Calculations on KRbTlI3 [C2/c] with PBEsol (remark: doubtful) yield an average electron effective mass of 0.41 m0.
Calculations on Al2BaS2Se2 [Cccm] with LDA (remark: doubtful) yield an average electron effective mass of 0.67 m0.
With rVV10, we obtain for SiTeS [Ima2] an average electron effective mass of 0.42 m0.
With PBEsol, we obtain for Sr3BeN2O [P4/mmm] an average electron effective mass of 0.29 m0.